Relaxed structures from a DFT study of the aqueous cleavage of the Al-N bond of Al(OH)F(H2O)-NHAl(OH)2(H2O) (a cluster model of AlN) by HF2⁻; 3 further explicit waters

They can include metastable forms and fragments. Learned potentials proposed many of the starting structures.

The reactants' complex (2 Al, 3 F, 15 H, 1 N and 8 O atoms, charge -1, singlet), relaxed in B3LYP-D4 in a continuum of water:
29
pbc="F F F"
O -1.363 2.944 0.291
Al -0.57 1.588 -0.475
O -0.301 1.62 -2.196
O -1.54 0.086 -0.175
N 1.054 1.403 0.516
Al 1.98 -0.254 0.612
O 2.509 -0.861 -0.911
O 0.852 -1.411 1.441
F 3.316 -0.052 1.649
F -1.324 -0.596 2.24
F -1.378 -1.937 -1.53
O 0.066 -3.418 0.013
O 0.602 -0.865 -2.959
O -1.405 2.016 2.967
H -2.235 3.214 -0.026
H 0.096 2.407 -2.593
H -1.556 -0.217 0.795
H -1.474 -0.77 -0.774
H 0.848 1.708 1.477
H 1.863 -0.904 -1.651
H -0.036 -1.064 1.85
H 0.599 -2.24 0.902
H 1.717 2.106 0.163
H 0.789 -3.794 -0.513
H -0.502 -2.912 -0.637
H -0.125 -1.361 -2.511
H 0.339 0.075 -2.808
H -1.371 1.053 2.763
H -1.45 2.438 2.081

The products' complex (2 Al, 3 F, 15 H, 1 N and 8 O atoms, charge -1, singlet), relaxed in B3LYP-D4 in a continuum of water:
29
pbc="F F F"
O 0.733 -2.136 0.145
Al -0.823 -2.183 -0.679
O -1.29 -3.701 -1.403
O -2.094 -1.588 0.376
N -0.511 -0.859 -2.055
Al 1.226 1.872 0.185
O 0.957 0.254 1.286
O 1.018 2.78 1.722
F -0.261 1.576 -0.692
F 2.596 0.977 -0.472
F 1.667 3.323 -0.749
O -1.415 -0.032 2.513
O 2.404 -0.665 -2.616
O -1.603 2.729 2.402
H 0.905 -2.793 0.832
H -0.668 -4.131 -2.004
H 0.121 0.208 1.827
H -3.017 -1.7 0.114
H 0.441 -0.936 -2.451
H 0.977 -0.629 0.816
H -0.64 2.786 2.145
H 1.215 3.721 1.616
H -1.178 -0.897 -2.831
H -1.778 -0.528 1.736
H -0.555 0.092 -1.647
H 2.503 -0.083 -1.829
H 2.839 -1.494 -2.365
H -1.687 0.909 2.417
H -2.084 3.127 1.661

An intermediate (2 Al, 3 F, 15 H, 1 N and 8 O atoms, charge -1, singlet), relaxed in B3LYP-D4 in a continuum of water:
29
pbc="F F F"
O -2.306 -1.257 2.7
Al -1.268 -0.885 1.342
O 0.419 -0.993 1.905
O -1.533 -1.865 -0.113
N -1.411 0.85 0.613
Al -0.072 1.543 -0.739
O 0.338 -0.357 -1.33
O 1.275 1.278 0.737
F -0.348 3.227 -0.225
F -1.307 1.559 -2.047
F 1.308 2.009 -1.813
O -3.009 -0.563 -2.108
O 2.252 -1.749 0.046
O 3.611 1.386 -0.705
H -3.261 -1.273 2.553
H 0.588 -1.195 2.835
H 1.156 -0.772 -0.957
H -1.469 -2.829 -0.073
H -2.332 0.965 0.179
H -0.368 -1.012 -1.095
H 2.879 1.695 -1.292
H 1.11 0.465 1.284
H -1.402 1.542 1.368
H -2.428 0.229 -2.149
H -2.585 -1.112 -1.411
H 2.165 -2.685 -0.189
H 1.629 -1.614 0.804
H 2.211 1.243 0.428
H 4.159 2.169 -0.546

An intermediate (2 Al, 3 F, 15 H, 1 N and 8 O atoms, charge -1, singlet), relaxed in B3LYP-D4 in a continuum of water:
29
pbc="F F F"
O 1.905 1.466 1.478
Al 0.507 1.394 0.427
O -0.518 2.792 0.187
O 1.09 0.866 -1.208
N -0.623 0.095 1.212
Al -1.09 -1.538 0.246
O 0.824 -2.104 0.483
O -0.939 -1.921 -1.495
F -2.739 -0.863 -0.031
F -1.589 -2.791 1.333
F 2.389 -1.152 -1.284
O -2.742 1.642 -1.118
O 2.266 -1.031 2.536
O -0.905 0.403 -2.848
H 2.702 1.929 1.186
H -0.184 3.534 -0.334
H 1.701 -0.013 -1.264
H 0.368 0.763 -1.908
H -1.502 0.545 1.482
H 1.277 -1.83 1.322
H -0.143 -2.391 -1.775
H -0.185 -0.187 2.096
H 1.456 -1.79 -0.239
H -2.807 0.768 -0.672
H -2.029 2.118 -0.634
H 1.893 -1.023 3.43
H 2.207 -0.091 2.222
H -1.611 0.915 -2.39
H -0.98 -0.505 -2.44

An intermediate (2 Al, 3 F, 15 H, 1 N and 8 O atoms, charge -1, singlet), relaxed in B3LYP-D4 in a continuum of water:
29
pbc="F F F"
O 2.126 1.963 1.556
Al 0.851 1.558 0.405
O -0.24 2.886 0.004
O 1.474 0.852 -1.098
N -0.223 0.234 1.247
Al -1.284 -1.077 0.212
O 0.304 -2.188 -0.018
O -0.826 -0.289 -1.551
F -2.774 -0.082 0.206
F -1.795 -2.059 1.59
F 2.603 -1.477 -0.487
O -2.375 1.999 -1.445
O 3.422 -0.502 1.857
O -2.201 -2.485 -0.936
H 2.773 2.633 1.293
H 0.145 3.71 -0.325
H 2.027 0.049 -0.949
H -2.994 -2.884 -0.544
H -0.886 0.697 1.877
H 1.273 -1.875 -0.228
H 0.11 0.099 -1.538
H 0.382 -0.306 1.874
H 0.16 -3.016 -0.499
H -2.765 1.391 -0.782
H -1.62 2.414 -0.951
H 3.022 0.397 1.823
H 3.149 -0.906 0.997
H -2.44 -2.229 -1.842
H -1.402 0.491 -1.747

An intermediate (2 Al, 3 F, 15 H, 1 N and 8 O atoms, charge -1, singlet), relaxed in B3LYP-D4 in a continuum of water:
29
pbc="F F F"
O -1.658 -2.638 -2.333
Al 0.652 1.482 2.039
O 1.837 0.209 2.333
O -0.894 0.701 2.44
N 0.648 1.93 0.196
Al -0.463 1.016 -1.184
O 0.985 -0.38 -1.342
O 1.174 -2.439 2.094
F -1.816 2.133 -0.954
F -0.016 -2.495 -0.318
F 0.31 1.863 -2.54
O -1.299 -0.249 0.056
O -1.493 0.002 -2.575
O 0.921 2.985 2.908
H -1.257 -3.113 -3.077
H 0.732 -1.29 -1.003
H 1.412 -1.483 2.18
H -1.61 1.27 2.753
H 1.615 1.887 -0.141
H 1.328 -0.496 -2.241
H 0.74 -2.503 1.214
H 2.745 0.361 2.038
H 0.396 2.919 0.109
H -0.925 -1.169 0.037
H -1.265 0.059 1.016
H -1.185 0.214 -3.47
H -1.564 -0.998 -2.527
H 0.966 2.945 3.872
H -1.013 -2.724 -1.581

The products' complex (2 Al, 3 F, 15 H, 1 N and 8 O atoms, charge -1, singlet), relaxed in B3LYP-D4 in a continuum of water:
29
pbc="F F F"
O 0.75 -2.444 0.017
Al -0.968 -1.935 -0.077
O -2.294 -2.97 0.508
O -1.368 -0.352 -0.838
N -1.072 -2.901 -1.891
Al 0.968 2.308 0.846
O -0.88 1.934 0.198
O 1.044 0.663 1.704
F 1.498 1.727 -0.776
F 2.614 2.817 1.315
F 0.158 3.175 2.181
O 0.757 4.138 -0.168
O -0.786 -1.019 1.658
O 2.183 -0.743 -1.606
H 1.184 -2.295 0.868
H -2.545 -2.857 1.434
H -1.545 2.073 0.888
H -1.516 -0.31 -1.791
H -0.886 -3.903 -1.787
H -1.074 1.019 -0.223
H 1.923 0.15 -1.288
H 1.883 0.195 1.595
H -1.991 -2.825 -2.336
H 1.38 4.235 -0.907
H -0.389 -2.552 -2.569
H -1.588 -0.592 1.995
H -0.012 -0.287 1.686
H 0.899 4.915 0.397
H 1.672 -1.367 -1.032

The reactants' complex (2 Al, 3 F, 15 H, 1 N and 8 O atoms, charge -1, singlet), relaxed in B3LYP-D4 in a continuum of water:
29
pbc="F F F"
O 0.749 -2.527 -1.948
Al -1.587 1.767 -1.214
O -0.404 1.635 -2.524
O -2.474 0.27 -0.884
N -0.451 1.854 0.307
Al 0.805 0.364 0.713
O 1.145 -0.003 -1.17
O -0.737 -0.843 0.725
F 2.226 1.398 0.835
F 0.297 -3.157 0.51
F 2.279 -0.877 3.584
O 0.538 0.582 2.664
O 1.893 -1.223 1.11
O -2.603 3.167 -1.479
H 1.559 -2.959 -2.259
H 0.642 0.582 -1.812
H -0.501 -1.812 0.619
H -2.997 -0.158 -1.574
H -1.031 1.996 1.141
H 1.02 -0.943 -1.491
H -1.466 -0.598 0.082
H -0.698 1.405 -3.415
H 0.119 2.704 0.255
H -0.33 0.284 2.977
H 1.241 0.017 3.177
H 2.16 -1.223 2.085
H 1.406 -2.08 0.937
H 0.586 -2.891 -1.03
H -3.385 3.268 -0.92

A reactant or product on its own (2 F, 7 H and 3 O atoms, charge -1, singlet), relaxed in B3LYP-D4 in a continuum of water:
12
pbc="F F F"
F -1.512 1.002 1.03
O 0.239 0.862 -0.533
O -0.394 -0.931 -2.498
O 0.34 -0.09 2.806
F 2.06 -0.057 0.788
H 0.002 0.212 -1.242
H 1.054 0.457 0.002
H -0.489 -1.823 -2.127
H -0.669 0.935 0.237
H -1.26 -0.74 -2.893
H 1.049 -0.114 2.112
H -0.421 0.289 2.319

A reactant or product on its own (2 F, 7 H and 3 O atoms, charge -1, singlet), relaxed in B3LYP-D4 in a continuum of water:
12
pbc="F F F"
F -1.523 0.945 1.115
O 0.249 0.829 -0.525
O -0.39 -0.961 -2.475
O 0.272 -0.03 2.825
F 2.06 -0.017 0.719
H -0.003 0.179 -1.23
H 1.158 0.404 0.062
H -0.668 -1.812 -2.101
H -0.56 0.887 0.164
H -1.148 -0.67 -3.007
H 1.015 -0.083 2.187
H -0.464 0.33 2.267
